First-principles data

Q: What does PET-OMAD-S (machine-learned potential) give for K2InAsI6 (space group R3)?
A: The single-crystal elastic constant C44 is 9.54 GPa, the Poisson's ratio from the Hill-averaged bulk and shear moduli is 0.302, the polycrystalline longitudinal sound velocity is 2.256 km s⁻¹, the polycrystalline transverse sound velocity is 1.202 km s⁻¹ and the elastic Debye temperature θ_D is 116.2 K.

Task: estimate the PET-OMat-S (machine-learned potential) result for Fe4IrRhSi2 (space group P-4m2).
Answer: single-crystal elastic constant C44 91.46 GPa, Poisson's ratio from the Hill-averaged bulk and shear moduli 0.344, polycrystalline longitudinal sound velocity 5.603 km s⁻¹, polycrystalline transverse sound velocity 2.736 km s⁻¹ and elastic Debye temperature θ_D 396.4 K

Q: What does PET-MAD-S 1.6 (machine-learned potential) give for Nb6Sn2As (space group P-62m)?
A: The single-crystal elastic constant C44 is 74.45 GPa, the Poisson's ratio from the Hill-averaged bulk and shear moduli is 0.322, the polycrystalline longitudinal sound velocity is 5.060 km s⁻¹, the polycrystalline transverse sound velocity is 2.595 km s⁻¹ and the elastic Debye temperature θ_D is 325.9 K.

Q: What does EAM (force field) give for Fe7Pt9 (space group I4/mmm) (remark: not the ground state; doubtful: it relaxed to a cell whose proportions differ from the given one's by over 8%)?
A: The single-crystal elastic constant C44 is 91.24 GPa, the Poisson's ratio from the Hill-averaged bulk and shear moduli is 0.375, the polycrystalline longitudinal sound velocity is 4.276 km s⁻¹, the polycrystalline transverse sound velocity is 1.913 km s⁻¹ and the elastic Debye temperature θ_D is 272.6 K.